First-principles data

HSE06 run on C2H8Br3CdN (P21/c) finished: calculated minimum direct band gap = 4.67 eV, bandgap calculated with spin–orbit coupling (SOC) = 4.61 eV
HSE06 run on Ca(OH)Cl·4H2O (P-1) finished: calculated minimum direct band gap = 6.29 eV, bandgap calculated with spin–orbit coupling (SOC) = 6.29 eV
HSE06 run on TlAgBaCl6 (P312) finished: calculated minimum direct band gap = 2.56 eV, bandgap calculated with spin–orbit coupling (SOC) = 2.40 eV, calculated smallest same-k valence-to-conduction gap with SOC = 2.55 eV
HSE06 run on BaAg2SnS4 (I222) finished: calculated minimum direct band gap = 1.94 eV, bandgap calculated with spin–orbit coupling (SOC) = 1.39 eV, calculated smallest same-k valence-to-conduction gap with SOC = 1.94 eV [lab value: band gap = 1.77 eV (orthorhombic, single crystal)]
HSE06 run on ScCrTeO6 (P-31c) finished: calculated minimum direct band gap = 4.24 eV, bandgap calculated with spin–orbit coupling (SOC) = 4.12 eV
HSE06 run on LaMgOsO6 (P312) finished: calculated minimum direct band gap = 0.74 eV
HSE06 run on Fe(SeO3)2 (P2_1/c) finished: calculated minimum direct band gap = 1.38 eV
HSE06 run on Cs2AuNbS4 (Fddd) finished: calculated minimum direct band gap = 2.72 eV, bandgap calculated with spin–orbit coupling (SOC) = 2.52 eV, calculated smallest same-k valence-to-conduction gap with SOC = 2.70 eV